Simulation summary

Crystal  Space group  Method  Remark  Result
PaZn2Br8  C2/m  r²SCAN+rVV10  -  heat of formation -1.3 eV atom⁻¹
ordered Mg0.5Hg0.5Se  C2/m  r²SCAN+rVV10  -  Vzz(Mg) 2.10 ×10²¹ V/m²; quadrupole asymmetry parameter for magnesium 0.07; magnitude of CQ(Mg) 10.1 MHz; highest Mg NQR frequency 3.03 MHz; Vzz(Se) 31.1 ×10²¹ V/m²; quadrupole asymmetry parameter for selenium 0.04
Nb6W2Mo  C2/m  r2SCAN meta-GGA  -  imaginary dielectric function ε2 (interband only) at 0.5 eV 70; imaginary dielectric function ε2 (interband only) at 0.75 eV 36; imaginary dielectric function ε2 (interband only) at 1 eV 25; imaginary dielectric function ε2 (interband only) at 1.25 eV 22; imaginary dielectric function ε2 (interband only) at 1.5 eV 22; imaginary dielectric function ε2 (interband only) at 2 eV 24
ScHf2Zr3N6  C2/m  r2SCAN meta-GGA  -  unscreened Drude plasma frequency ħω_p 6.54 eV; lowest principal unscreened plasma frequency 5.72 eV; energy of the lowest-lying plasmon 3.03 eV; transparency window width above the plasmon energy 0.11 eV; plasmonic FOM (−Re ε/Im ε) at 633 nm 6.0; opaque-surface solar absorptance α_sol 16 %
Al2Te5  Cmc21  r²SCAN+rVV10  -  3p orbital population per Al atom (occupied states) 1.8; 5s orbital population per Te atom (occupied states) 1.8; DOS-weighted average of E − E_VBM over occupied Te 5s states -10.88 eV; 5p orbital population per Te atom (occupied states) 4.2; DOS-weighted average of E − E_VBM over occupied Te 5p states -2.60 eV
Pd6NbMg  P4/mmm  r2SCAN meta-GGA  -  Drude plasma frequency 3.38 eV; root-mean-square Fermi velocity 4.22 ×10⁵ m/s; ρ0λ product 21.5 ×10⁻¹⁶ Ω m²; ħω_p,min 2.33 eV; ωp,max 3.80 eV; ρλ along the most favorable axis 18.0 ×10⁻¹⁶ Ω m²
Al2NaCsBr8  R-3  r²SCAN+rVV10  -  heat of formation -1.6 eV atom⁻¹
Sr2Ni2Ga3  C2/m  r2SCAN meta-GGA  -  mean atomic volume 20 Å³/atom
Sr6ON2F3  C2/m  r2SCAN meta-GGA  -  number of electrons per f.u. not assigned to any atom 0.25
Fe3Cd2O8  C2  r²SCAN+U  -  density-of-states mass of conduction electrons 2.5 m_0; conduction-band effective DOS at room temperature 1e+20 per cm³; separation between the lowest conduction band and the next one of the same spin 0.55 eV; absolute energy difference between the majority- and minority-spin conduction band edges 1.01 eV; effective mass of a hole (m*h) 5.2 m_0; mdh* 5.9 m_0
Zn2Mg5  C2/c  r2SCAN meta-GGA  elastically unstable  elastic constant C11 54.6 GPa; elastic constant C12 27.8 GPa; elastic constant C13 30.3 GPa; elastic constant C22 62.4 GPa; elastic constant C23 36.0 GPa; elastic constant C33 90.8 GPa
ordered Ba0.25Ca0.75F2  Pm-3m  r2SCAN meta-GGA  -  mean atomic volume 15 Å³/atom
RhCoAs2  P21/m  r2SCAN meta-GGA  -  magnetic moment 0.2 μB/atom
Yb3YS6  P21/m  r2SCAN meta-GGA  -  calculated SOC-corrected band gap 0.00 eV
La3O7P  C2/m  r2SCAN meta-GGA  -  mean atomic volume 16 Å³/atom
ZnCuMg4  I422  r2SCAN meta-GGA  -  mean atomic volume 19 Å³/atom